* Cr3Si-type Mo3Pt: DFT-r2SCAN density of states within about 0.4 eV of the Fermi level 0.991 states/eV per atom
* Mn2AuN (space group R-3m), neutral N vacancy, 28-atom cell: DFT-r2SCAN mean outward shift of the defect site's first shell of neighbours 0.033 Å, largest shift of a host atom 0.037 Å
* beta-Cu3V2O8, bismuth atom occupying a copper lattice site (site 1 of 2), 1/6 substitution: DFT-PBEsol (remark: not the ground state) density of states within about 0.4 eV of the Fermi level 0.256 states/eV per atom, spin polarisation near the Fermi level -53.11 %, net spin moment of the cell 3.998 μB, largest spin moment on one atom 0.531 μB
* orthorhombic NiHfAs2 (space group Pnma, #62): r2SCAN+rVV10 volume 16.4 Å³/atom
* monoclinic CaLaIrZn (space group C2, #5): DFT (LDA) density of states within about 0.4 eV of the Fermi level 0.666 states/eV per atom
* cubic V6GeSb (space group Pm-3, #200), zinc atom occupying a germanium lattice site, 1/4 substitution: DFT-HSE06 density of states within about 0.4 eV of the Fermi level 0.765 states/eV per atom
* hexagonal Nb5MoC6 (space group P-62m, #189): DFT-HSE06 longitudinal speed of sound in a polycrystal 7.845 km/s, transverse speed of sound in a polycrystal 4.084 km/s, elastic Debye temperature 608.8 K
* UNi4In (space group F-43m): DFT-HSE06 (remark: doubtful) spin polarisation near the Fermi level 13.71 %, largest spin moment on one atom 1.873 μB
* orthorhombic AgCu2Al (space group Pmmn, #59): vdW-DF-C09 density of states within about 0.2 eV of the Fermi level 0.326 states/eV per atom
* orthorhombic VNbO4 (space group Pbcn, #60), magnesium atom occupying a vanadium lattice site, 1/8 substitution: DFT-HSE06 substitution energy 0.61 eV
* monoclinic IrBi2O6 (space group Pc, #7), tin atom occupying a bismuth lattice site (site 2 of 2), x_Sn = 12.5%: DFT-r2SCAN mean distance from the doped site to its 6 nearest neighbours 2.085 Å
* (001) monoclinic Fe8Al2Si surface (space group C2/m, #12), 5.3 Å thick layer: DFT-r2SCAN (remark: doubtful: it includes the strain energy of another functional's geometry) surface energy 2.18 J/m2
* rhombohedral La6Rh2CoAu (space group R3, #146), iridium atom occupying a rhodium lattice site (next to 1 Au and 6 La), 1/8 substitution: vdW-DF-C09 (remark: doubtful: it includes the strain energy of another functional's geometry) substitution energy 0.07 eV
* (11-20) hexagonal ordered ScTe0.5Se0.5 surface (space group P63/mmc, #194), 5.8 Å thick layer: PET-OMat-S (machine-learned potential) surface energy 0.76 J/m2
* monoclinic Al6N4PSb (space group Cm, #8): mBEEF density of states within about 0.4 eV of the Fermi level 0.090 states/eV per atom
* trigonal Ga5AlAs4Sb2 (space group P3m1, #156): DFT-PBEsol calculated gap between filled and empty levels 0.000 eV
* (100) tetragonal La6AgGa surface (space group I4/mmm, #139), 13.3 Å thick layer: DFT-HSE06 (remark: doubtful: it includes the strain energy of another functional's geometry) surface energy 0.68 J/m2
* (001) monoclinic ordered InP0.5Sb0.5 surface (space group P21/m, #11), 10.8 Å thick layer: DFT-r2SCAN density of states within about 0.2 eV of the Fermi level 0.362 states/eV per atom
* Pt3Au2Cu4 (space group C2/m): DFT-r2SCAN formation energy -0.10 eV/atom
* tetragonal YCo2B2C (space group I4/mmm, #139): DFT-r2SCAN density of states within about 0.4 eV of the Fermi level 0.796 states/eV per atom
* (100) tetragonal EuHBr surface (space group P4/nmm, #129), 6.1 Å thick layer: DFT-HSE06 ionization energy 3.53 eV
* monoclinic ZrSn2S2Se4 (space group Cm, #8), ultrathin sheet, 2 layers thick: rSCAN (remark: doubtful) ionization energy 6.40 eV
* Zr2O (space group P-3m1), (11-20) surface, 4.9 Å film: DFT-PBEsol density of states within about 0.2 eV of the Fermi level 0.808 states/eV per atom
* CoNi2Zn (space group R-3m), (11-20) surface, 3.8 Å film: PBEsol+DMFT calculated band gap 0.00 eV